MnPd4Zn3 (space group Pmmm); GGA-PBEsol; bulk modulus 164 GPa
trigonal cesium cadmium bismuth bromide CsCdBiBr₆ (space group P312); HSE; energy of formation -1.21 eV per atom
21R-SiC (space group R3m), Pd substituting for Si (site 7 of 7), 14.3% Pd; r²SCAN; lattice constant a 3.075 Å; lattice constant c 54.62 Å; mean distance from the doped site to its 4 nearest neighbours 2.080 Å; change in volume per atom 3.099 %
rhombohedral magnesium indium vanadium oxide MgIn₂VO₆ (space group R3), neutral indium vacancy defect (Va_In) (site 2 of 2), 40 atoms/cell; r²SCAN (remark: doubtful: the cell's symmetry or starting geometry may have kept it from a lower structure); density of states within about 0.4 eV of the Fermi level 0.114 states/eV per atom; spin polarisation near the Fermi level 73.12 %
rhombohedral strontium scandium rhodium oxide Sr₃ScRhO₆ (space group R3̄c), indium replacing strontium (InSr), 1 in every 12 substituted; r²SCAN+D3(BJ)-ATM (remark: doubtful: it includes the strain energy of another functional's geometry); substitution energy 5.23 eV
monoclinic hafnium titanium nitride Hf₅TiN₅(100) (space group C2/m), thickness t = 4.7 Å; HSEsol; work function 3.31 eV
PtPd5 (space group C2/m), (010) surface, 12.4 Å film; r²SCAN+SOC (remark: doubtful: it includes the strain energy of another functional's geometry); surface energy 1.80 J/m²
trigonal intermetallic Zr₂Pd₄ZnAl(101̄0) (space group P3̄m1), thickness t = 7.4 Å; r²SCAN; mean distance to the nearest neighbour 2.570 Å; distance between the film's outermost nuclei 6.035 Å; shortest distance between two atoms 2.514 Å